Calculated properties

r2SCAN+rVV10 run on SrGdAgTe2Se (Cmcm) finished: formation energy from the elements = -1.5 eV per atom
r2SCAN+U run on trigonal CoO9Ru2Sr3 (P-3m1, #164) finished: formation energy from the elements = -2.2 eV per atom
r2SCAN+rVV10 run on triclinic C8H12CuN6O4 (P-1, #2) finished: formation energy from the elements = -0.1 eV per atom
DFT (r2SCAN) run on Mo6Ni6C (Fd-3m) finished: formation energy from the elements = -0.1 eV per atom
DFT (r2SCAN) run on tetragonal Ni2SbSr5 (I4/mcm, #140) finished: formation energy from the elements = -0.3 eV per atom
DFT (r2SCAN) run on tetragonal AcBiOS2 (P4/nmm, #129) finished: formation energy from the elements = -1.9 eV per atom
DFT (r2SCAN) run on Cu2ZrTeSe2 (C2/m) finished: formation energy from the elements = -0.8 eV per atom
DFT (r2SCAN) run on rhombohedral GeMn4S8 (R-3m, #166) finished: formation energy from the elements = -0.7 eV per atom
r2SCAN+rVV10 run on CuBr2 (C2/m) finished: formation energy from the elements = -0.4 eV per atom [measured: CuBr2 (monoclinic, C2/m): formation enthalpy -142 kJ/mol]
r2SCAN+U+rVV10 run on Fr4FeSbCl12 (P4/mmm) finished: formation energy from the elements = -1.6 eV per atom
DFT (r2SCAN) run on rhombohedral AgMg3Pd4 (R-3m, #166) finished: formation energy from the elements = -0.6 eV per atom
DFT (r2SCAN) run on CuGaSeS (I212121) finished: formation energy from the elements = -0.6 eV per atom
r2SCAN+rVV10 run on Y6BiP4 (Cmcm) finished: formation energy from the elements = -1.6 eV per atom
DFT (r2SCAN) run on orthorhombic Au5Ge3Sr2 (Ibam, #72) finished: formation energy from the elements = -0.5 eV per atom
DFT (r2SCAN) run on HfCuAuZn (F-43m) finished: formation energy from the elements = -0.3 eV per atom
DFT (r2SCAN) run on orthorhombic Ni3Sn2Sr2 (Pmma, #51) finished: formation energy from the elements = -0.4 eV per atom